First-principles data

Compound, Space group, System, Theory, Result, experiment
SnSi₄C₃Ge₂, P3m1, -, rVV10, lattice parameter a 3.164 angstrom; unit cell dimension c 17.72 angstrom; calculated density 4.456 g/cc; average distance from each atom to its closest neighbor 2.118 angstrom, -
wurtzite aluminum antimonide, -, under uniaxial strain of -1.5% in the [0001] direction, GW (G0W0@PBE), calculated energy band gap 1.41 eV, "unstrained AlSb (sphalerite, F-43m): band gap = 1.6 eV (298 K)"
InBSb₂, R3m, -, DFT (PBEsol), N(E) within ~0.2 eV of E_F 0.229 states/eV per atom, -
GeSe (germanium selenide), -, nanosheet, HSE06@PBE, E_vac − E_VBM 4.40 eV, -
TiCo, P4/nmm, -, rSCAN, N(E) within ~0.2 eV of E_F 1.107 states/eV per atom; ⟨v_F⟩ 2.694 10⁵ m/s, -
Mo2S3Se, P21/m, -, PBE+D3(BJ), harmonic mean of the directional hole effective masses 0.797 m0, -
Y₂Sc₂Al₃N₇, R-3m, +3.6% (0001) biaxial strain, DFT (PBE), lattice parameter a 3.277 angstrom; unit cell dimension c 53.12 angstrom; calculated density 4.505 g/cc; average distance from each atom to its closest neighbor 2.250 angstrom; minimum distance from Sc to its nearest neighbors 2.283 angstrom; longest center-to-vertex distance in the Sc coordination polyhedron 2.295 angstrom, -
Ti₃AlC, Pm-3m, -, DFT (PBEsol), "N(E) within ~0.2 eV of E_F 0.582 states/eV per atom; ħω_p (directional average) 3.114 eV; product of resistivity and electron mean free path, averaged over directions 15.91 10⁻¹⁶ Ω m²", -
V3Ni, Pm-3n, -, DFT-LDA, N(E) within ~0.2 eV of E_F 1.424 states/eV per atom, -
TaPtAl₂, I4/mmm, -, DFT (PBE), min. optical phonon freq. at Γ (imag. as negative) 93.08 cm^-1, -
Si4GeSn3, P2, -, PET-OMat-S (machine-learned potential), min. optical phonon freq. at Γ (imag. as negative) 49.37 cm^-1, -
Hf2Ru2AsP, P-6, -2% biaxial strain in the (0001) plane, SevenNet-0 (machine-learned potential), elastic strain energy 6.420 meV atom⁻¹; average in-plane stress (tensile positive) -3.334 GPa, -